{"compound": "Mn2AlO6", "space_group": "P-31m", "method": "r2SCAN+U", "bare Drude plasma energy [eV]": 1.28, "lowest of the three principal unscreened plasma energies [eV]": 1.11, "lowest plasmon frequency [eV]": 9.31, "αs (opaque sample) [%]": 76, "luminous transmittance of a 10 nm thick film [%]": 77, "hyperbolic spectral bandwidth Δ(ħω) [eV]": 0.00}
{"compound": "orthorhombic Ca2LaS3", "space_group": "Immm, #71", "method": "DFT-r2SCAN", "bare Drude plasma energy [eV]": 3.63, "lowest of the three principal unscreened plasma energies [eV]": 3.36, "lowest plasmon frequency [eV]": 1.57, "energy width of the transparent range above the plasmon [eV]": 0.17, "αs (opaque sample) [%]": 64, "luminous transmittance of a 10 nm thick film [%]": 87}
{"compound": "rhombohedral Sc3Ni2", "space_group": "R-3, #148", "method": "DFT-r2SCAN", "bare Drude plasma energy [eV]": 1.75, "lowest of the three principal unscreened plasma energies [eV]": 1.63, "lowest plasmon frequency [eV]": 13.46, "plasmonic figure of merit −ε′/ε″ at 633 nm": 0.13, "αs (opaque sample) [%]": 41, "luminous transmittance of a 10 nm thick film [%]": 26}
{"compound": "rhombohedral Nb6Zn7", "space_group": "R-3m, #166", "method": "DFT-r2SCAN", "bare Drude plasma energy [eV]": 2.40, "lowest of the three principal unscreened plasma energies [eV]": 2.18, "lowest plasmon frequency [eV]": 17.60, "plasmonic figure of merit −ε′/ε″ at 633 nm": 0.01, "αs (opaque sample) [%]": 40, "luminous transmittance of a 10 nm thick film [%]": 20}
{"compound": "MnNiRhGa", "space_group": "F-43m", "method": "DFT-r2SCAN", "bare Drude plasma energy [eV]": 5.64, "lowest plasmon frequency [eV]": 14.86, "plasmonic figure of merit −ε′/ε″ at 633 nm": 0.03, "αs (opaque sample) [%]": 44, "luminous transmittance of a 10 nm thick film [%]": 31, "average interband ε₂ between 800 and 2500 nm": 16}
{"compound": "Mg2IrIn", "space_group": "P4/mmm", "method": "DFT-r2SCAN", "bare Drude plasma energy [eV]": 6.49, "lowest of the three principal unscreened plasma energies [eV]": 5.93, "lowest plasmon frequency [eV]": 13.06, "plasmonic figure of merit −ε′/ε″ at 633 nm": 0.62, "αs (opaque sample) [%]": 30, "luminous transmittance of a 10 nm thick film [%]": 24}
{"compound": "cubic NbCo4Ir", "space_group": "F-43m, #216", "method": "DFT-r2SCAN", "bare Drude plasma energy [eV]": 2.95, "lowest plasmon frequency [eV]": 10.44, "plasmonic figure of merit −ε′/ε″ at 633 nm": 0.01, "αs (opaque sample) [%]": 37, "luminous transmittance of a 10 nm thick film [%]": 16, "average interband ε₂ between 800 and 2500 nm": 64}
{"compound": "tetragonal Ca2Pt3Ga4Si", "space_group": "P-4m2, #115", "method": "DFT-r2SCAN", "bare Drude plasma energy [eV]": 5.18, "lowest of the three principal unscreened plasma energies [eV]": 3.12, "lowest plasmon frequency [eV]": 14.16, "plasmonic figure of merit −ε′/ε″ at 633 nm": 0.41, "αs (opaque sample) [%]": 34, "luminous transmittance of a 10 nm thick film [%]": 28}
{"compound": "rhombohedral SrMg2Zn2Sn2", "space_group": "R-3m, #166", "method": "DFT-r2SCAN", "bare Drude plasma energy [eV]": 3.37, "lowest of the three principal unscreened plasma energies [eV]": 2.54, "lowest plasmon frequency [eV]": 11.71, "threshold photon energy ħω_ib for interband absorption [eV]": 0.38, "αs (opaque sample) [%]": 43, "luminous transmittance of a 10 nm thick film [%]": 13}
{"compound": "orthorhombic Mg5HfIr6", "space_group": "Cmmm, #65", "method": "DFT-r2SCAN", "bare Drude plasma energy [eV]": 6.76, "lowest of the three principal unscreened plasma energies [eV]": 6.52, "lowest plasmon frequency [eV]": 19.00, "plasmonic figure of merit −ε′/ε″ at 633 nm": 0.12, "αs (opaque sample) [%]": 34, "luminous transmittance of a 10 nm thick film [%]": 30}
{"compound": "rhombohedral Ca3Cu8Ga", "space_group": "R3m, #160", "method": "DFT-r2SCAN", "bare Drude plasma energy [eV]": 3.53, "lowest of the three principal unscreened plasma energies [eV]": 3.26, "lowest plasmon frequency [eV]": 10.23, "plasmonic figure of merit −ε′/ε″ at 633 nm": 0.65, "αs (opaque sample) [%]": 32, "luminous transmittance of a 10 nm thick film [%]": 32}
{"compound": "monoclinic La3Si3Cl2", "space_group": "C2/m, #12", "method": "r2SCAN+rVV10", "bare Drude plasma energy [eV]": 1.86, "lowest of the three principal unscreened plasma energies [eV]": 0.63, "lowest plasmon frequency [eV]": 12.18, "αs (opaque sample) [%]": 60, "luminous transmittance of a 10 nm thick film [%]": 38, "hyperbolic spectral bandwidth Δ(ħω) [eV]": 0.04}
{"compound": "monoclinic Rh2IrSe6", "space_group": "C2/m, #12", "method": "DFT-r2SCAN", "bare Drude plasma energy [eV]": 1.94, "lowest of the three principal unscreened plasma energies [eV]": 1.16, "lowest plasmon frequency [eV]": 21.57, "αs (opaque sample) [%]": 52, "luminous transmittance of a 10 nm thick film [%]": 18, "hyperbolic spectral bandwidth Δ(ħω) [eV]": 0.09}
{"compound": "CuAuSn", "space_group": "I4/mmm", "method": "DFT-r2SCAN", "bare Drude plasma energy [eV]": 7.36, "lowest of the three principal unscreened plasma energies [eV]": 5.82, "lowest plasmon frequency [eV]": 13.60, "plasmonic figure of merit −ε′/ε″ at 633 nm": 1.3, "αs (opaque sample) [%]": 22, "luminous transmittance of a 10 nm thick film [%]": 23}
{"compound": "orthorhombic Y6Ir5Cu", "space_group": "Immm, #71", "method": "DFT-r2SCAN", "bare Drude plasma energy [eV]": 4.24, "lowest of the three principal unscreened plasma energies [eV]": 3.71, "lowest plasmon frequency [eV]": 11.01, "plasmonic figure of merit −ε′/ε″ at 633 nm": 0.63, "αs (opaque sample) [%]": 38, "luminous transmittance of a 10 nm thick film [%]": 44}
{"compound": "orthorhombic Sc2Cu3", "space_group": "Fdd2, #43", "method": "DFT-r2SCAN", "bare Drude plasma energy [eV]": 2.96, "lowest of the three principal unscreened plasma energies [eV]": 2.80, "lowest plasmon frequency [eV]": 12.83, "plasmonic figure of merit −ε′/ε″ at 633 nm": 0.90, "αs (opaque sample) [%]": 35, "luminous transmittance of a 10 nm thick film [%]": 40}
{"compound": "hexagonal BaNi9As5", "space_group": "P63/mmc, #194", "method": "DFT-r2SCAN", "bare Drude plasma energy [eV]": 2.23, "lowest of the three principal unscreened plasma energies [eV]": 1.53, "lowest plasmon frequency [eV]": 15.83, "plasmonic figure of merit −ε′/ε″ at 633 nm": 0.13, "αs (opaque sample) [%]": 47, "luminous transmittance of a 10 nm thick film [%]": 30}
{"compound": "filled β-Mn-type Mo3Ni2N", "method": "DFT-r2SCAN", "bare Drude plasma energy [eV]": 1.51, "lowest plasmon frequency [eV]": 15.26, "αs (opaque sample) [%]": 36, "luminous transmittance of a 10 nm thick film [%]": 11, "average interband ε₂ between 800 and 2500 nm": 61}
{"compound": "SrLaPt4", "space_group": "F-43m", "method": "DFT-r2SCAN", "bare Drude plasma energy [eV]": 4.34, "lowest plasmon frequency [eV]": 12.14, "plasmonic figure of merit −ε′/ε″ at 633 nm": 0.30, "αs (opaque sample) [%]": 42, "luminous transmittance of a 10 nm thick film [%]": 29, "average interband ε₂ between 800 and 2500 nm": 31}
{"compound": "trigonal Y2Cu6Al", "space_group": "P-3m1, #164", "method": "DFT-r2SCAN", "bare Drude plasma energy [eV]": 4.40, "lowest of the three principal unscreened plasma energies [eV]": 4.14, "lowest plasmon frequency [eV]": 13.51, "plasmonic figure of merit −ε′/ε″ at 633 nm": 1.1, "αs (opaque sample) [%]": 29, "luminous transmittance of a 10 nm thick film [%]": 33}
{"compound": "hexagonal Sc3RuGa3Si2", "space_group": "P-62m, #189", "method": "DFT-r2SCAN", "bare Drude plasma energy [eV]": 2.53, "lowest of the three principal unscreened plasma energies [eV]": 2.35, "lowest plasmon frequency [eV]": 15.78, "αs (opaque sample) [%]": 49, "luminous transmittance of a 10 nm thick film [%]": 22, "hyperbolic spectral bandwidth Δ(ħω) [eV]": 0.00}
{"compound": "Au3In2Sn", "space_group": "Immm", "method": "DFT-r2SCAN", "bare Drude plasma energy [eV]": 8.58, "lowest of the three principal unscreened plasma energies [eV]": 8.42, "lowest plasmon frequency [eV]": 9.97, "plasmonic figure of merit −ε′/ε″ at 633 nm": 1.5, "αs (opaque sample) [%]": 15, "luminous transmittance of a 10 nm thick film [%]": 17}
{"compound": "orthorhombic Zr2Co5B4", "space_group": "Fmmm, #69", "method": "DFT-r2SCAN", "bare Drude plasma energy [eV]": 3.19, "lowest of the three principal unscreened plasma energies [eV]": 2.93, "lowest plasmon frequency [eV]": 18.36, "plasmonic figure of merit −ε′/ε″ at 633 nm": 0.02, "αs (opaque sample) [%]": 44, "luminous transmittance of a 10 nm thick film [%]": 25}
{"compound": "rhombohedral LaAuBi", "space_group": "R-3m, #166", "method": "r2SCAN+rVV10", "bare Drude plasma energy [eV]": 2.82, "lowest plasmon frequency [eV]": 11.90, "αs (opaque sample) [%]": 48, "luminous transmittance of a 10 nm thick film [%]": 32, "hyperbolic spectral bandwidth Δ(ħω) [eV]": 0.00, "average interband ε₂ between 800 and 2500 nm": 31}